Calculated properties

Within HSE06, LaAuO (P4/nmm, no. 129) is found to have a compression modulus of 75 GPa.